## a 3-atom Ni cluster on bare TaC(100), lowest flat-lying form
r²SCAN+rVV10 results
shortest Ni-Ni distance in the cluster: 2.35 Å
closest contact with a surface C atom: 1.80 Å
cluster net charge from Bader analysis: -0.42 e
μ_spin(cluster), Hirshfeld: 0.0 Bohr magnetons
E_adh (vs. isolated cluster at its as-adsorbed geometry, positive if bound): 8.39 eV

## Ni_5 cluster on a 1T-PtSe2 monolayer, lowest-energy structure lying parallel to the surface
r²SCAN+rVV10 results
remark: the flat form isn't level
shortest Ni-Ni distance in the cluster: 2.31 Å
closest contact with a surface Se atom: 2.19 Å
cluster net charge from Bader analysis: 0.90 e
μ_spin(cluster), Hirshfeld: 1.7 Bohr magnetons
E_adh (vs. isolated cluster at its as-adsorbed geometry, positive if bound): 5.58 eV

## Ni_6 on clean RuO2(110), most stable structure that is 3D or stands on the surface
PBEsol results
remark: the slab's magnetism may be an artefact
shortest Ni-Ni distance in the cluster: 2.25 Å
closest contact with a surface O atom: 1.83 Å
cluster net charge from Bader analysis: 2.03 e
μ_spin(cluster), Hirshfeld: 4.0 Bohr magnetons
E_adh (vs. isolated cluster at its as-adsorbed geometry, positive if bound): 10.92 eV